{"compound": "GeMgN₂", "space_group": "P6̄m2", "method": "PBE+D3(BJ)", "remark": "doubtful", "density of states N(E) averaged over approximately EF ± 0.2 eV [states/eV per atom]": 0.071}
{"compound": "PbSn", "space_group": "P6₃/mmc", "method": "DFT-PBEsol", "density of states N(E) averaged over approximately EF ± 0.2 eV [states/eV per atom]": 0.541, "average Fermi velocity [10⁵ m/s]": 9.459}
{"compound": "CPTiW", "space_group": "R3m", "system": "+3.6% biaxial strain in the (10-10) plane, other dimensions held", "method": "DFT-PBEsol", "density of states N(E) averaged over approximately EF ± 0.2 eV [states/eV per atom]": 0.599, "average Fermi velocity [10⁵ m/s]": 3.498, "total energy per atom referenced to zero strain [meV/atom]": 47.70, "mean in-plane stress σ∥ (positive = tensile) [GPa]": 15.27}
{"compound": "AlGa₃P₅Sb", "space_group": "R3m", "method": "DFT-PBEsol", "density of states N(E) averaged over approximately EF ± 0.2 eV [states/eV per atom]": 0.338}